Computed values

hexagonal NiCu2Sn2 intermetallic [P-6m2] / HSE12s / V/N 16.4 Å^3/atom
Mg2CdZnO4 [R-3m] / revTPSS (remark: doubtful: it includes the strain energy of another functional's geometry) / formation energy -1.96 eV atom⁻¹